With MACE-MPA-0 (machine-learned potential), we obtain for Ta$_{3}$B$_{2}$ (space group P4/mbm) (-1.5% biaxial strain in the (110) plane) an energy relative to the unstrained cell of 11.19 meV/atom and a mean in-plane stress, positive in tension of -9.588 GPa.
With MACE-MPA-0+D3(BJ) (machine-learned potential), we obtain for HfO$_{3}$ (space group Cmcm) (+1% biaxial strain in the (010) plane) an energy relative to the unstrained cell of 1.835 meV/atom and a mean in-plane stress, positive in tension of 2.301 GPa.
With r²SCAN+D3(BJ), we obtain for Zr$_{2}$Sn$_{3}$Se$_{10}$ (space group C2/m) (-0.8% uniaxial strain along [010]) an energy relative to the unstrained cell of 0.595 meV/atom and a uniaxial stress, positive in tension of -0.882 GPa.
With PET-OMat-S+D3(BJ) (machine-learned potential), we obtain for SbS (space group P$\bar{3}$m1) (-0.5% biaxial strain in the (0001) plane) an energy relative to the unstrained cell of 0.290 meV/atom and a mean in-plane stress, positive in tension of -0.371 GPa.
With PET-OMat-S (machine-learned potential), we obtain for Y2Si2O7 (space group P21/m) (+4.5% shear strain between [001] and [010]) an energy relative to the unstrained cell of 6.222 meV/atom and a shear stress of 3.330 GPa.
With DFT-PBEsol, we obtain for LuAgO$_{2}$ (space group P6$_{3}$/mmc) (+3.38% shear strain between [0001] and [1-100]) an energy relative to the unstrained cell of 0.555 meV/atom and a shear stress of 0.343 GPa.
With DFT-r2SCAN, we obtain for Pt$_{5}$LiAg$_{2}$ (space group I4/mmm) (+3% biaxial strain in the (001) plane, other dimensions held) (remark: doubtful) an energy relative to the unstrained cell of 31.75 meV/atom.
With DFT-PBEsol, we obtain for In$_{3}$Ga$_{4}$SbAs$_{6}$ (space group Cm) (-1% biaxial strain in the (001) plane) an energy relative to the unstrained cell of 2.228 meV/atom and a mean in-plane stress, positive in tension of -1.284 GPa.
With PET-OMat-S (machine-learned potential), we obtain for SrNiRuGe$_{2}$ (space group I$\bar{4}$m2) (-0.8% biaxial strain in the (100) plane) an energy relative to the unstrained cell of 0.975 meV/atom and a mean in-plane stress, positive in tension of -1.060 GPa.
Calculations on InGa$_{6}$N$_{7}$ (space group R3m) (-1% uniaxial strain along [1-100]) with PET-OMAD-S+D3(BJ) (machine-learned potential) yield an energy relative to the unstrained cell of 0.851 meV/atom and a uniaxial stress, positive in tension of -2.344 GPa.
With DFT (LDA), we obtain for SrPbGeSe4 (space group Ama2) (+1.2% shear strain between [100] and [010]) an energy relative to the unstrained cell of 0.189 meV/atom and a shear stress of 0.191 GPa.
Calculations on AlGa$_{3}$O$_{6}$ (space group R3) (+3% biaxial strain in the (0001) plane, other dimensions held) with CHGNet 0.3.0 (machine-learned potential) yield an energy relative to the unstrained cell of 24.57 meV/atom and a mean in-plane stress, positive in tension of 12.45 GPa.
Calculations on a sheet of WS2 (+0.5% biaxial strain in its plane) with GFN1-xTB (tight binding) yield an energy relative to the unstrained cell of 0.637 meV/atom and a mean in-plane stress, positive in tension of 0.682 N/m.
With MACE-MPA-0 (machine-learned potential), we obtain for Nb$_{3}$Ru$_{4}$In (space group R$\bar{3}$m) (+1.5% biaxial strain in the (0001) plane) an energy relative to the unstrained cell of 6.977 meV/atom and a mean in-plane stress, positive in tension of 4.512 GPa.
Calculations on W$_{2}$Mo (space group Cmcm) (+2.4% biaxial strain in the (001) plane) with CHGNet 0.3.0 (machine-learned potential) yield an energy relative to the unstrained cell of 14.26 meV/atom and a mean in-plane stress, positive in tension of 5.794 GPa.
Calculations on anatase titanium(IV) oxide (-1.5% uniaxial strain along [100], other dimensions held) with rigid-ion Morse (force field) yield an energy relative to the unstrained cell of 2.947 meV/atom and a uniaxial stress, positive in tension of -5.673 GPa.
With rigid-ion Morse (force field), we obtain for high-pressure clinoenstatite (MgSiO3) (space group C2/c) (+3.6% shear strain between [001] and [010]) an energy relative to the unstrained cell of 3.120 meV/atom and a shear stress of 2.501 GPa.
With rev-vdW-DF2, we obtain for ScBi3Sb2Te9 (space group P3m1) (+1% uniaxial strain along [11-20]) an energy relative to the unstrained cell of 0.485 meV/atom and a uniaxial stress, positive in tension of 0.471 GPa.
With r²SCAN+rVV10, we obtain for Sn5S7 (space group P-3m1) (+1.6% biaxial strain in the (0001) plane) (remark: doubtful) an energy relative to the unstrained cell of 3.521 meV/atom.
Calculations on IrAsTe (space group Pca2$_{1}$) (-0.75% uniaxial strain along [010]) with PET-MAD-S 1.6 (machine-learned potential) yield an energy relative to the unstrained cell of 0.772 meV/atom and a uniaxial stress, positive in tension of -1.696 GPa.
Calculations on C2H4S2 (space group Pna21) (+0.75% shear strain between [010] and [100]) with r²SCAN+D3(BJ) (remark: doubtful: the cell may not be fully relaxed) yield an energy relative to the unstrained cell of 0.002 meV/atom.
With DFT-r2SCAN, we obtain for Pb$_{7}$SnSe$_{8}$ (space group Fm$\bar{3}$m) (+1% biaxial strain in the (001) plane, other dimensions held) an energy relative to the unstrained cell of 2.387 meV/atom and a mean in-plane stress, positive in tension of 1.329 GPa.
Calculations on La2Ni4CuSi3 (space group P-4m2) (-0.5% biaxial strain in the (110) plane) with SevenNet-0 (machine-learned potential) yield an energy relative to the unstrained cell of 0.249 meV/atom and a mean in-plane stress, positive in tension of -0.488 GPa.
Calculations on W$_{7}$Co$_{6}$ (space group R$\bar{3}$m) (+2.4% biaxial strain in the (10-10) plane) with PET-OMAD-S (machine-learned potential) yield an energy relative to the unstrained cell of 21.90 meV/atom and a mean in-plane stress, positive in tension of 10.93 GPa.
Calculations on Ba$_{6}$Sr$_{5}$CaMg$_{4}$ (space group C2/m) (+2% biaxial strain in the (010) plane, other dimensions held) with DFT-r2SCAN (remark: doubtful) yield an energy relative to the unstrained cell of 3.372 meV/atom.
Calculations on TiSn$_{3}$S$_{8}$ (space group R$\bar{3}$m) (-1% biaxial strain in the (11-20) plane) with MACE-MPA-0 (machine-learned potential) yield an energy relative to the unstrained cell of 1.446 meV/atom and a mean in-plane stress, positive in tension of -1.024 GPa.
Calculations on UCo$_{5}$Si$_{3}$ (space group P4/mmm) (+2.25% biaxial strain in the (001) plane, other dimensions held) with MACE-MPA-0 (machine-learned potential) yield an energy relative to the unstrained cell of 13.57 meV/atom and a mean in-plane stress, positive in tension of 7.185 GPa.
Calculations on Fr$_{2}$ZnCdAs$_{2}$ (space group P$\bar{6}$m2) (+0.5% biaxial strain in the (0001) plane) with SG4 yield an energy relative to the unstrained cell of 0.399 meV/atom and a mean in-plane stress, positive in tension of 0.486 GPa.
With r²SCAN+D4, we obtain for C$_{22}$H$_{14}$N$_{2}$O$_{2}$S (space group C2/c) (+1.6% biaxial strain in the (100) plane, other dimensions held) an energy relative to the unstrained cell of 0.313 meV/atom and a mean in-plane stress, positive in tension of 0.302 GPa.
With SevenNet-l3i5+D3(BJ) (machine-learned potential), we obtain for BaCaPb (space group Pnma) (-1.5% biaxial strain in the (100) plane) an energy relative to the unstrained cell of 2.251 meV/atom and a mean in-plane stress, positive in tension of -0.648 GPa.
With DFT-r2SCAN, we obtain for La$_{2}$CdPtO$_{6}$ (space group R$\bar{3}$) (-2.4% uniaxial strain along [1-100]) an energy relative to the unstrained cell of 1.903 meV/atom and a uniaxial stress, positive in tension of -0.408 GPa.
Calculations on SnGeSeTe (space group R3m) (+2% biaxial strain in the (10-10) plane) with DFT-PBEsol yield an energy relative to the unstrained cell of 4.760 meV/atom and a mean in-plane stress, positive in tension of 1.412 GPa.